Q: What does G0W0 from r2SCAN give for hibonite (CaAl<sub>12</sub>O<sub>19</sub>)?
A: The computed excess of the least direct gap over the band gap by G0W0, before the exciton is 0.00 eV.